DFT results

DFT (r2SCAN) run on Ga2Al5BAs8 in Fmm2 finished: lattice constant a = 7.879 Å, b-axis lattice constant = 15.76 Å, lattice parameter c = 11.10 Å
DFT (r2SCAN) run on Ga₂AlNP₂ in P3m1, In_Al (next to 1 N), with 16.7% indium finished: lattice constant a = 3.659 Å, lattice parameter c = 18.08 Å, average nearest-neighbor distance at the doped site = 2.180 Å, per-atom volume change ΔV/V_0 = 1.580 %
DFT (r2SCAN) run on Au₃CuIn₂Sn₆ in P-3m1 finished: lattice constant a = 4.422 Å, lattice parameter c = 17.20 Å, volumetric mass density = 9.102 g/cm^3, nearest-neighbor distance averaged over all atoms = 2.809 Å, shortest interatomic distance = 2.740 Å
DFT (r2SCAN) run on Ti₂TaRu₆Al₃ in P-3m1 finished: lattice constant a = 4.304 Å, lattice parameter c = 10.54 Å, volumetric mass density = 9.469 g/cm^3, nearest-neighbor distance averaged over all atoms = 2.614 Å, shortest interatomic distance = 2.599 Å
DFT (r2SCAN) run on BaSr₃Sb₂O in I4mm, F_O, 1 out of 5 finished: lattice constant a = 5.029 Å, lattice parameter c = 17.80 Å, average distance from the dopant site to its 5 nearest neighbors = 2.682 Å, per-atom volume change ΔV/V_0 = 0.178 %
r2SCAN+D3(BJ) run on N₂H₃I₃ in P2₁/m finished: lattice constant a = 6.227 Å, b-axis lattice constant = 7.534 Å, lattice parameter c = 7.080 Å
DFT (r2SCAN) run on MoNi₅ in Cmmm, Pt_Ni (site 3 of 3), 1 out of 30 finished: lattice constant a = 3.575 Å, b-axis lattice constant = 10.62 Å, lattice parameter c = 3.589 Å, average distance from the dopant site to its 12 nearest neighbors = 2.570 Å, per-atom volume change ΔV/V_0 = 1.371 %
DFT (PBEsol) run on CoAgAl₂ in P-3m1, In_Al, 1 out of 18 finished: lattice constant a = 2.838 Å, lattice parameter c = 8.155 Å, average distance from the dopant site to its 3 nearest neighbors = 2.568 Å, per-atom volume change ΔV/V_0 = 1.427 %
DFT (r2SCAN) run on La₂Pd₆B in P-3m1 finished: lattice constant a = 5.861 Å, lattice parameter c = 5.364 Å
DFT (r2SCAN) run on Hf₂ZrN₂ in R3m finished: lattice constant a = 3.215 Å, lattice parameter c = 23.74 Å, volumetric mass density = 11.16 g/cm^3, nearest-neighbor distance averaged over all atoms = 2.242 Å, shortest interatomic distance = 2.217 Å
DFT (r2SCAN) run on orthorhombic lanthanum gallate, Se_O (site 2 of 2), 1 out of 24 (remark: doubtful: the cells may differ in a second way, such as a distortion that only some of them made, so their differences needn't come from the stated change) finished: lattice constant a = 5.612 Å, b-axis lattice constant = 7.834 Å, lattice parameter c = 5.622 Å, average distance from the dopant site to its 2 nearest neighbors = 2.299 Å, per-atom volume change ΔV/V_0 = 4.490 %
DFT (r2SCAN) run on K2TaSnO6 in Fm-3m, In substituting for Sn, 1 in 4 finished: lattice constant a = 8.118 Å, average distance from the dopant site to its 6 nearest neighbors = 2.121 Å, per-atom volume change ΔV/V_0 = 1.496 %
DFT (PBEsol) run on MoMnF₅ in C2/c finished: lattice constant a = 8.763 Å, b-axis lattice constant = 6.555 Å, lattice parameter c = 7.615 Å
hybrid DFT (HSE06) run on SrCuNiF₆ in C2 finished: lattice constant a = 5.443 Å, b-axis lattice constant = 8.949 Å, lattice parameter c = 5.243 Å, volumetric mass density = 4.215 g/cm^3, nearest-neighbor distance averaged over all atoms = 2.002 Å, conventional unit-cell parameter β = 92.06 deg
DFT (PBEsol) run on SrMgGe₃ in Cmcm finished: lattice constant a = 4.298 Å, b-axis lattice constant = 26.41 Å, lattice parameter c = 4.038 Å, volumetric mass density = 4.779 g/cm^3, nearest-neighbor distance averaged over all atoms = 2.716 Å, shortest interatomic distance = 2.482 Å
DFT (r2SCAN) run on AgCu₃Al₆ in P3m1, Hg_Al (site 2 of 6), 1 out of 18 finished: lattice constant a = 4.185 Å, lattice parameter c = 10.23 Å, average distance from the dopant site to its 8 nearest neighbors = 2.789 Å, per-atom volume change ΔV/V_0 = 1.325 %
DFT (r2SCAN) run on Au2InSn3 in P-6m2, Zn substituting for Sn (site 4 of 4), 1 in 18 finished: lattice constant a = 4.348 Å, lattice parameter c = 18.09 Å, average distance from the dopant site to its 6 nearest neighbors = 2.765 Å, per-atom volume change ΔV/V_0 = -1.207 %
DFT (r2SCAN) run on Ti₆Ni₂N in C2/m finished: lattice constant a = 10.18 Å, b-axis lattice constant = 3.006 Å, lattice parameter c = 8.245 Å, volumetric mass density = 5.513 g/cm^3, nearest-neighbor distance averaged over all atoms = 2.234 Å, conventional unit-cell parameter β = 90.94 deg
DFT (r2SCAN) run on Ra₂ZrSnO₆ in Fm-3m, K_Ra, 1 out of 8 finished: lattice constant a = 8.406 Å, average distance from the dopant site to its 12 nearest neighbors = 2.995 Å, per-atom volume change ΔV/V_0 = -0.503 %
DFT (r2SCAN) run on Hf₂ZrIn₃ in Cmmm finished: lattice constant a = 4.404 Å, b-axis lattice constant = 13.22 Å, lattice parameter c = 4.441 Å, volumetric mass density = 10.18 g/cm^3, nearest-neighbor distance averaged over all atoms = 3.107 Å, shortest interatomic distance = 3.091 Å
DFT (r2SCAN) run on PtN2 in Pa-3, Ni substituting for N, 1 in 16 finished: lattice constant a = 4.899 Å, average nearest-neighbor distance at the doped site = 1.697 Å, per-atom volume change ΔV/V_0 = 4.443 %
hybrid DFT (HSE06) run on orthorhombic CaGe₂O₅, P_O (site 4 of 4), 1 out of 20 finished: lattice constant a = 7.476 Å, b-axis lattice constant = 8.416 Å, lattice parameter c = 5.804 Å, average distance from the dopant site to its 2 nearest neighbors = 2.224 Å, per-atom volume change ΔV/V_0 = 5.105 %
DFT (r2SCAN) run on hexagonal indium nitride finished: lattice constant a = 3.551 Å, lattice parameter c = 5.728 Å, volumetric mass density = 6.839 g/cm^3, nearest-neighbor distance averaged over all atoms = 2.164 Å, shortest interatomic distance = 2.164 Å; vs expt.: a = 3.533, c = 5.692 Å, density = 6810 kg/m³, or 6.81 g/cm³ (wurtzite, 300 K)
DFT (r2SCAN) run on ordered ZnS₀.₆₂₅Se₀.₃₇₅ in Pmm2, Li_Zn (site 4 of 5), 1 out of 16 finished: lattice constant a = 3.881 Å, b-axis lattice constant = 15.55 Å, lattice parameter c = 5.487 Å, average distance from the dopant site to its 4 nearest neighbors = 2.396 Å, per-atom volume change ΔV/V_0 = -0.027 %